DFT results

When the gas-phase dissociation SiF3(acac) → SiF2(acac) + F (acac: acetylacetonato) is calculated with ωB97M-V//ωB97X-D3(BJ) (remark: not checked against measurements), the BDE(0 K) is 5.08 eV. When H migration by the interstitial mechanism in bixbyite In2O3 in Ia-3 (path: the lowest for long-range travel, charge +1) is calculated with DFT (PBEsol) (remark: not checked against measurements), the E_m is 0.67 eV, the volume of migration, defined as +∂E_m/∂p is 1.6 Å3, the strain derivative of the migration barrier for biaxial strain in the (001) plane (tensile positive), minimum over orientations is -52 meV/%, the rate of change of the diffusion barrier with equibiaxial tensile strain in the (001) plane, highest value over orientations is 27 meV/%, the smallest signed change in migration barrier per unit tensile strain over all orientations, uniaxial stress along [110] is -35 meV/% and the maximum strain derivative of the migration barrier over orientations, uniaxial stress along [110] (tensile strain positive) is 20 meV/%.